LaNiCl [P$\bar{3}$m1], temperature: 300 by r2SCAN+rVV10 -> isotropic average of the lattice thermal conductivity tensor at room temperature without isotopic disorder (phonon Boltzmann equation, r2SCAN meta-GGA) 3.06 W/(m K), four-phonon contribution to the total scattering rate of heat-carrying phonons at room temperature (BTE, r2SCAN) 5.0 %, thermal-conductivity-weighted median phonon mean free path at room temperature from r2SCAN BTE calculations 18.1 nm
Bi10Te3 [R-3m] by r2SCAN+D4 (remark: without scattering by electrons; metallic, and in good metals electrons carry most of the heat; the lattice part leaves out scattering by electrons, so may be too high) -> isotropic average of the lattice thermal conductivity tensor at room temperature without isotopic disorder (phonon Boltzmann equation, r2SCAN meta-GGA) 1.54 W/(m K)
La$_{4}$Rh$_{2}$Br$_{3}$ [R$\bar{3}$m], temperature: 300 by r2SCAN+D4 (remark: without scattering by electrons; metallic, and in good metals electrons carry most of the heat; the lattice part leaves out scattering by electrons, so may be too high) -> isotropic average of the lattice thermal conductivity tensor at room temperature without isotopic disorder (phonon Boltzmann equation, r2SCAN meta-GGA) 1.66 W/(m K)
Ga$_{2}$Si$_{2}$O$_{7}$ [C2/c], temperature: 300, grain: 50 by r2SCAN -> isotropic average of the lattice thermal conductivity tensor at room temperature without isotopic disorder (phonon Boltzmann equation, r2SCAN meta-GGA) 12.87 W/(m K), four-phonon contribution to the total scattering rate of heat-carrying phonons at room temperature (BTE, r2SCAN) 7.3 %, thermal-conductivity-weighted median phonon mean free path at room temperature from r2SCAN BTE calculations 113.0 nm, κ$_{L}$/κ$_{L}$,bulk for a grain size of 50 nm (r2SCAN, 300 K) 39 %
AgCu$_{2}$AsS$_{4}$ [Pmn2$_{1}$], temperature: 300 by r2SCAN -> isotropic average of the lattice thermal conductivity tensor at room temperature without isotopic disorder (phonon Boltzmann equation, r2SCAN meta-GGA) 1.38 W/(m K), four-phonon contribution to the total scattering rate of heat-carrying phonons at room temperature (BTE, r2SCAN) 19.0 %, thermal-conductivity-weighted median phonon mean free path at room temperature from r2SCAN BTE calculations 64.4 nm